Calculated properties

| Crystal | Symmetry | Case | Functional | Remark | Result |
|---|---|---|---|---|---|
| amorphous InGaZnO₄ capped with amorphous SiO₂ (model no. 2) | - | O atom (bonded to 1 Si at 1.58 Å and 1 In at 1.98 Å with an angle of 141°; 0.2 Å into the amorphous InGaZnO4 from the interface) in a stack | HSE06 ΔSCF | atoms' shifts narrowly missed their lab check; one small model of the interface | ΔBE(O 1s) vs. the amorphous InGaZnO₄ interior mean 0.42 eV |
| InGaZnO₄ | P2/m | Mn_Ga, Ga and Zn ordered in rows, charge +1, spin 3/2, about Cs symmetry, nucleus: O with 1 Mn at 1.78 Å and 2 Zn at 2.04 Å, 1.78 Å from the atom with the most spin | DD-PBE0 on HSE06 geometries | - | ¹⁷O A_iso -2.21 MHz; anisotropic ¹⁷O hyperfine coupling constant b (A∥ = a + 2b) 9.05 MHz; ¹⁷O nuclear quadrupole coupling e²Qq/h -7.14 MHz; net unpaired spin inside the atomic Voronoi polyhedron -0.016 electrons |
| 4H-SiC | P6₃mc | Zr_C, 4H phase, k site of the C sublattice, net charge +2, with off-center relaxation of Zr | r2SCAN meta-GGA | - | on-site force constant of Zr along the softest direction 11.0 eV/Å²; Zr self-force constant in the principal direction of intermediate stiffness 21.5 eV/Å²; largest eigenvalue of the on-site force-constant matrix of Zr 38.6 eV/Å² |
| isolated Al⁰–Te⁰ atom pair | - | lowest potential curve found, separated-atom asymptote set to zero | scalar-relativistic PBE0 | not checked against measurements | two-body interaction energy at 0.2 Å separation 11785.0 eV; two-body interaction energy at 0.25 Å separation 7272.7 eV; two-body interaction energy at 0.3 Å separation 4847.5 eV; two-body interaction energy at 0.35 Å separation 3371.8 eV; two-body interaction energy at 0.4 Å separation 2380.8 eV; two-body interaction energy at 0.45 Å separation 1722.0 eV |